Compound  Symmetry  Case  Method  Result
YCuAsP  P4/nmm  (100) surface, 5.7 Å film  r2SCAN meta-GGA  work function Φ 4.42 eV
hexagonal WSeTe  No. 186  nanosheet, 3 layers  HSEsol  calculated Eg 0.63 eV